DFT results

r²SCAN+rVV10 run on LaAgSb2(101) (P4/nmm, tetragonal) finished: WF = 4.50 eV
r2SCAN run on LaLu8Y7O16(O2)8 (Cm) finished: cell volume per atom = 12.7 Å^3/atom
r2SCAN run on Hf3P(001) (P4_2/n, tetragonal) finished: surface energy = 2.06 J/m²
r2SCAN run on Ti2GeN(10-12) (P6_3/mmc, hexagonal) finished: WF = 3.59 eV
r²SCAN+rVV10 run on Zr3Zn3N (Fd-3m) finished: enthalpy of formation = -0.88 eV atom⁻¹
r2SCAN run on PbSn(BO3)2 (R-3) finished: hydrogenic donor ionization energy ED = 57.1 meV, effective donor Bohr radius aD = 9.1 Å, static dielectric constant for point-charge screening = 14.4
r2SCAN run on Li18Ta17TcO36 (P3m1) finished: cell volume per atom = 9.5 Å^3/atom
r²SCAN+rVV10 run on Sc3InS(013) (Pnma, orthorhombic) finished: WF = 4.15 eV